DFT results

With ωB97M(2) with measured sublimation enthalpies and rev-vdW-DF2's formation energy of the solid, we obtain for the reaction RuCp2(g) + 6 AlH3(N(CH3)3)(g) → RuAl6(s) + 6 N(CH3)3(g) + 5 C2H4(g) + 4 H2(g) (remark: the same calculation in ωB97M-V missed its lab check) a reaction enthalpy at 298 K of -0.37 eV.
With DFT (PBEsol), we obtain for wurtzite-type AlN with calcium substituted on 16.7% and silicon on 16.7% of the cation sites ((0001) film at +1% biaxial strain, one quasi-random Al32Ca8Si8N48 cell, lowest unconstrained path found for polarization reversal in 48 formula units) (remark: not checked against measurements) a switching barrier of 63.2 meV per formula unit.
With r2SCAN meta-GGA, we obtain for Eu-doped polar orthorhombic Hf0.5Zr0.5O2 (Pca2₁) with Eu on 12.5% of cation sites and charge-compensating vacancies on 3.12% of O sites (stress-free, one quasi-random Hf14Zr14Eu4O62 cell, single domain, axis 1 the long one and 3 along the polarization as counted from fluorite) (remark: not checked against measurements) a piezoelectric constant e33 of -0.71 C/m², a piezoelectric constant e31 of -0.45 C/m², a piezoelectric constant e32 of -1.15 C/m², a piezoelectric constant e15 of 0.13 C/m² and a piezoelectric constant e24 of 0.70 C/m².
Calculations on an O atom (bonded to 1 In and 3 Zn; 2.61 Å from the defect) at an O vacancy holding one H (charge +1; as H on metal; the missing O was bonded to 1 In and 3 Zn; nearest metals Zn at 1.9 Å, Zn at 2.0 Å, In at 2.3 Å, Zn at 2.6 Å and Zn at 3.4 Å) in amorphous In-Zn oxide (In:Zn = 1:2) with r2SCAN meta-GGA (remark: such values missed their lab check; a learned potential made the glass) yield a quadrupole coupling C_Q of ¹⁷O of 1.90 MHz and a field-gradient asymmetry η of 0.53.
With r2SCAN meta-GGA, we obtain for an In atom (bonded to 6 O; 3.96 Å from the defect) at an O vacancy holding one H (charge +1; as H on metal; the missing O was bonded to 3 In and 1 Ga; nearest metals In at 2.1 Å, Ga at 2.2 Å, In at 2.2 Å, In at 2.5 Å and In at 3.4 Å) in amorphous oxide of In and Ga in the atomic ratio 3:1 (remark: such values missed their lab check, which had only other elements; a learned potential made the glass) a quadrupole coupling C_Q of ¹¹⁵In of -247 MHz and a field-gradient asymmetry η of 0.16.
Calculations on Cd replacing Ga paired with Cd replacing Ga in 3C-GaP (in its lowest form at each charge) with r2SCAN meta-GGA (remark: the pair may not be bound; not checked against measurements) yield a relaxation volume (charge -2, Fermi level at the valence band top) of 18.4 Å³, a relaxation volume (charge -2, Fermi level at the conduction band bottom) of 24.5 Å³, a slope of the formation energy with tensile biaxial strain in the (001) plane (charge -2, Fermi level at the valence band top, minimum over orientations) of -121 meV/%, a slope of the formation energy with tensile biaxial strain in the (001) plane (charge -2, Fermi level at the valence band top, maximum over orientations) of -104 meV/%, a slope of the formation energy with tensile strain under uniaxial stress along [110] (charge -2, Fermi level at the valence band top, minimum over orientations) of -60 meV/% and a slope of the formation energy with tensile strain under uniaxial stress along [110] (charge -2, Fermi level at the valence band top, maximum over orientations) of -47 meV/%.
Calculations on the aqueous cleavage of the Sn-O bond of Sn(OH)3-OSn(OH)2CH3 (a cluster model of a tin-oxo resist) by OH⁻ (3 further explicit waters, etchant at 1 mol/L, hydrolysis) with PBE0-D3(BJ)/SMD//B3LYP-D4 (remark: this method missed its lab check; the change with temperature is unreliable; the metal has fewer neighbors than in many solids, so may react far more easily than its film; the metal may hold too few waters; ωB97M-V's barriers on metals are below measured ones; forms with a further bridge, which can be much lower, were left out) yield a log10 of the Eyring rate per bond in s⁻¹ (80 °C, 1 mol/L of etchant) of 7.8.
Calculations on the reaction Cu(dmap)2* → Cu(CH3N(CH3)CH2C(CH3)O)(dmap)* + H* on Al-terminated θ-CuAl2(001) precovered with 21.9 Cu per nm² (1.83 nm² cell, dmap: 1-dimethylamino-2-propoxide) with optB88-vdW//rev-vdW-DF2 (remark: the same calculation in rev-vdW-DF2 missed its lab check on clean surfaces' barriers; the layer has a lower arrangement that the search missed; the barrier may be far too high, as the path may not begin at the reactant's lowest pose; the surface itself rearranges; the layer rearranges into a lower form than its reference; the layer is metastable; the clean surface was searched harder than the layer) yield an energy of the transition state less that on the clean surface, both relative to the gas of 0.52 eV.
Calculations on Mg diffusion along the Σ19 (331)[1-10] symmetric tilt grain boundary in fcc Al with DFT (PBEsol) (remark: the same calculation in r2SCAN missed its lab check) yield a segregation energy from its most stable site in bulk Al (negative if bound) of -0.21 eV.
Calculations on the reaction CH2CCHC* → CH2C* + CHC* on Al-terminated Ni2Al3(10-11) with RPBE//rev-vdW-DF2 (remark: not checked against measurements) yield a reaction energy (each species adsorbed separately) of 0.19 eV.
Calculations on the reaction Zn-O-H* + AlMe3 → Zn-O-AlMe2* + CH4 (next cycle's ligand exchange; following O-H* + ZnMe2 → O-ZnMe* + CH4 and then O-ZnMe* + H2O → O-Zn(OH)* + CH4; the grafted Zn is bonded to one O and one OH of the surface) on α-cristobalite SiO2(101) with a single-silanol surface concentration of 4.9 × 10¹⁴ cm⁻² (1.63 nm² cell) with r2SCAN+rVV10 (remark: this method missed its lab check on barriers) yield an activation barrier (from the adsorbed state) of 1.15 eV, a transition-state energy (relative to the separated reactants) of -0.75 eV and a reverse barrier (from the adsorbed products) of 1.32 eV.
Calculations on a substitutional N impurity paired with a F interstitial in diamond-cubic Ge in Fd-3m, cubic (at the measured lattice, charge 0, C1 but nearly Cs symmetry) with r2SCAN meta-GGA (remark: the structure may be metastable in r2SCAN) yield a mean distance from N to 3 Ge neighbours (for the defect's N, 64-site cell, one k-point) of 1.950 Å, a bond length F-Ge (at the defect, 64-site cell, one k-point) of 1.792 Å and a net spin moment of 0 μB.
With ωB97M-V/SMD//B3LYP-D4, we obtain for ScF2(H2O)–NHSc(OH)2(H2O) + H3O⁺(aq) (Sc–N acid hydrolysis, ScN cluster model) (3 further explicit waters, etchant at 1 mol/L, hydrolysis) (remark: this method missed its lab check; the metal has fewer neighbors than in many solids, so may react far more easily than its film; the metal may hold too few waters; ωB97M-V's barriers on metals are below measured ones; forms with a further bridge, which can be much lower, were left out) a Gibbs energy barrier at 25 °C (largest rise from the reactants or any minimum reached first) of 60.5 kJ/mol and a log10 of the Eyring rate per bond in s⁻¹ (25 °C, 1 mol/L of etchant) of 2.2.
Calculations on an O atom (bonded to 3 Ga; 3.25 Å from the defect) at an O vacancy (charge +2; the missing O was bonded to 3 Ga; nearest metals Ga at 1.8 Å, Ga at 1.9 Å, Ga at 3.3 Å, Ga at 3.5 Å and Ga at 3.6 Å) in amorphous oxide of In and Ga in the atomic ratio 1:5 with r2SCAN meta-GGA (remark: such values missed their lab check; a learned potential made the glass; includes a lasting rearrangement of the glass) yield a quadrupole coupling C_Q of ¹⁷O of 7.40 MHz and a field-gradient asymmetry η of 0.28.
With r2SCAN meta-GGA, we obtain for a N interstitial in zeta-Nb2O5 (remark: the guest may have taken a host atom's site; this charge state isn't settled) a distance from the N atom to its nearest neighbour, O (charge +5) of 1.25 Å.
With r2SCAN on HSE06 geometries, we obtain for N replacing O paired with N replacing O in ferroelectric orthorhombic HfO2 (charge +3, spin 1/2, on the O site with 3 Hf at a mean 2.10 Å and the O site with 4 Hf at a mean 2.18 Å, about C1 symmetry) (remark: the electron may be partly the host's own) a net spin on all the Hf atoms of 0.10 electrons, a net spin on all the N atoms of 0.76 electrons and a net spin on all the O atoms of 0.14 electrons.